| Crystal | Space group | System | Theory | C_Q(⁶⁷Zn) [MHz] | Atomic spin population (Voronoi partitioning) [electrons] |
|---|---|---|---|---|---|
| wurtzite ZnO | P63mc | Ru on Zn's site, charge 0, spin 2, about Cs symmetry, nucleus: Zn with 4 O at 1.96 to 1.98 Å, 3.13 Å from the atom with the most spin, mean of 2 alike | PBEsol on HSE06 geometries | 7.28 | 0.010 |